DFT results

compound & space group & case & method & lattice thermal conductivity along the a axis within a single 100 nm grain [W/(m·K)] & lattice contribution to the thermal conductivity along b within one grain of size 100 nm [W/(m·K)] & κ$_L$ along c in a single 100 nm grain [W/(m·K)] \\
\hline
BaSnS$_3$ & Pnma & at 600 kelvin & r2SCAN+rVV10 & 0.94 & 1.6 & 0.95 \\
MnOF & Imma & at 300 K & r2SCAN+U & 14 & 3.4 & 5.1 \\
Rb$_2$SnO$_2$ & P2$_1$2$_1$2$_1$ & at 300 kelvin & r2SCAN & 0.77 & 0.75 & 0.48 \\
ZnIn$_2$VO$_6$ & P1 & at 300 kelvin & r2SCAN+U & 3.6 & 3.8 & 3.5 \\